DFT results

In experiments on SiO2 (amorphous, fused silica), the band gap is 9.0 eV (298 K). Calculations on alpha-cristobalite SiO2 (space group P41212) with HSE06 yield a theoretical maximum gap around the Fermi energy of 7.463 eV and a theoretical E_LUMO − E_HOMO of 7.463 eV.
Calculations on tetragonal Sr8BiSb5 (space group I-4, No. 82) with r²SCAN yield a DOS within ~0.4 eV of EF of 0.736 states/eV per atom.
With r2SCAN+SOC, we obtain for Pb substituting for Ge in SrCo2GeP (space group I4mm) (1 in 5) a DOS within ~0.4 eV of EF of 0.542 states/eV per atom.
In the lab, HfB (phase not stated) shows a band gap of 0 eV (a metal, no gap). With HSE06, we obtain for HfB (space group Cmcm) a theoretical E_gap of 0.00 eV.
Calculations on P_{C} in trigonal TaMo4CN4 (space group P3m1, No. 156) (sublattice concentration 1/4) with r2SCAN+rVV10 yield a substitutional energy of 1.08 eV.
Calculations on hexagonal Zr6Al2P (space group P-62m, No. 189) with PBEsol yield a compression modulus of 119 GPa.
Calculations on Ir_{Rh} in hexagonal Sc3Rh2In3 (space group P-62m, No. 189) (sublattice concentration 1/6) with HSE06 yield a DOS within ~0.4 eV of EF of 0.466 states/eV per atom.
Calculations on Cu_{Co} in cubic Ir7Co (space group Fm-3m, No. 225) (sublattice concentration 1/4) with PBEsol yield a DOS within ~0.4 eV of EF of 1.067 states/eV per atom, a degree of spin polarisation around EF of 8.83 % and a max. atomic spin moment ms of 1.724 μB.
Calculations on triclinic CaTiPbO5 (space group P-1, No. 2) with LDA+U (remark: doubtful: it includes the strain energy of another functional's geometry) yield an enthalpy of mixing ΔH_mix from the P-1 end members CaTi2O5 and CaPb2O5 of 12.90 meV/atom.
With rev-vdW-DF2, we obtain for monoclinic Rb5SrK2Zn4Ge4 (space group Cm, No. 8) (two widely spaced dopants) (remark: doubtful) a total magnetic moment per cell of 0.258 μB and a max. atomic spin moment ms of 0.007 μB.
With HISS, we obtain for WMoRuPt (space group Pmmm) a DOS within ~0.4 eV of EF of 0.395 states/eV per atom.
Calculations on W2Au10ZnPd3 (space group Amm2) with PBEsol yield a DOS within ~0.4 eV of EF of 0.670 states/eV per atom and an enthalpy of mixing ΔH_mix from the Fmmm end members WAu5Pd2 and WAu5Zn2 of -9.476 meV/atom.
With PET-OMat-S (machine-learned potential), we obtain for W_{Mo} in monoclinic Sn2Mo2S7Te (space group Cm, No. 8) (sublattice concentration 1/6) a substitutional energy of 0.13 eV.
Calculations on rhombohedral AgInSn (space group R3m, No. 160) with r²SCAN yield a unit-cell parameter a of 3.486 Å, a unit-cell parameter c of 20.23 Å, a volumetric mass density of 7.989 g/cm^3, an average nearest-neighbor distance of 2.918 Å and a minimum interatomic distance of 2.905 Å.
With LDA, we obtain for Si_{Pd}^0 in tetragonal Ti2PdSi2 (space group P4/mbm, No. 127) (30-atom cell, chemical potentials of the pure elements) (remark: doubtful: it includes the strain energy of another functional's geometry) a formation energy E_f of 1.69 eV.
With r²SCAN, we obtain for a neutral Sb vacancy (site 1 of 2) in In2AsSb (space group P1) (32-atom cell) a mean outward displacement of first-shell atoms from the defect site of -0.221 Å and a largest displacement of a host atom of 0.672 Å.
With PBEsol+U, we obtain for vanadium on the Sn site in tetragonal strontium orthostannate (space group P42/ncm, No. 138) (sublattice concentration 1/4) a total magnetic moment per cell of 1 μB and a max. atomic spin moment ms of 1.002 μB.
With MACE-MPA-0 (machine-learned potential), we obtain for Mn_{Sc} in hexagonal Sc3PtGa2Al3 (space group P-62m, No. 189) (sublattice concentration 1/9) a substitutional energy of 2.09 eV.
With HSE06, we obtain for orthorhombic Fe2CoSn3 (space group Cmmm, No. 65) a magnetic moment of 1.26 μ_B/atom.
Calculations on a two-dimensional (2D) nanosheet of monoclinic AgBrCl (space group Cm, No. 8) (number of layers: 3) with r2SCAN+D3(BJ) yield a DOS within ~0.2 eV of EF of 0.787 states/eV per atom.
Calculations on Sn_{Sc}^0 in monoclinic ScAgSn2Se4 (space group P2/m, No. 10) (32-atom cell, chemical potentials of the pure elements) with r2SCAN+SOC (remark: doubtful: it includes the strain energy of another functional's geometry) yield a formation energy E_f of 3.07 eV.
Calculations on orthorhombic Co4CN (space group Fdd2, No. 43) with PBEsol yield a DOS within ~0.4 eV of EF of 0.922 states/eV per atom and an enthalpy of mixing ΔH_mix from the Pnnm end members Co2N and Co2C of -8.571 meV/atom.
With HSE06, we obtain for orthorhombic MgLa2Co2 (space group Immm, No. 71) a theoretical E_gap of 0.00 eV.
With HSE12s, we obtain for Hf3AlN (space group Cmcm) a DOS within ~0.4 eV of EF of 0.394 states/eV per atom.
Calculations on Sb_{S} in monoclinic Cu2Al2STe3 (space group C2, No. 5) (sublattice concentration 1/4) with LDA yield a theoretical maximum gap around the Fermi energy of 0.654 eV and a theoretical E_LUMO − E_HOMO of 0.000 eV.
Calculations on the hexagonal MgAg3(0001) surface (space group P63/mmc, No. 194) (9.5 Å thick film) with r²SCAN (remark: doubtful) yield a workfunction of 4.31 eV.
Calculations on Sb_{Nb} in WC-type niobium mononitride (space group P-6m2, No. 187) (sublattice concentration 1/18) with HSE06 yield a substitutional energy of 6.10 eV.
With PBEsol, we obtain for V_{Al}^0 (site 3 of 3) in trigonal Sc3Ga2Al3N8 (space group P3m1, No. 156) (64 atoms per supercell) (remark: doubtful: the moment doesn't fit the electron count, so bands are partly filled on this k-mesh) a total magnetic moment per cell of 1.969 μB and a max. atomic spin moment ms of 0.410 μB.
Calculations on the tetragonal HfPt2Au(110) surface (space group P4/mmm, No. 123) (7.3 Å thick film) with r²SCAN yield an average nearest-neighbor distance of 2.757 Å, an extent of the slab's atomic coordinates along the surface normal of 5.239 Å and a minimum interatomic distance of 2.729 Å.
Calculations on the tetragonal TiPtNiZn(100) surface (space group I-4m2, No. 119) (3.8 Å thick film) with rMS-RPBEl (remark: doubtful: it includes the strain energy of another functional's geometry) yield a surface formation energy of 2.01 J/m².
With PBEsol, we obtain for Hf6VZn5 (space group Cmmm) a magnetic moment of 0.07 μ_B/atom.
With PBEsol, we obtain for Mn_{Co} in orthorhombic TaRuCoPt (space group Pmmm, No. 47) (sublattice concentration 1/8) a unit-cell parameter a of 3.733 Å, a unit-cell edge length b of 3.765 Å, a unit-cell parameter c of 3.927 Å, a doped-site bond distance d_avg, averaged over the 12 nearest neighbours of 2.704 Å and a relative change in mean atomic volume of 0.435 %.